First-principles data

compound, system, functional, remark, "diffuseness 1 - p of electron scattering (share of drift momentum lost, 0 if specular)", added resistivity times thickness per surface of a thick film [μΩ cm nm], diffuse-scattering cross-section per defect [Å²], "rise in resistivity times thickness over the clean surface's, scaled to one defect per nm² [μΩ cm nm]"
"O adatom on fcc Ir(100), one per surface cell", surface unit cell of area 118 Å², r²SCAN + Boltzmann transport, this method missed its lab check, 0.444, 3.29, 21.0, 1.56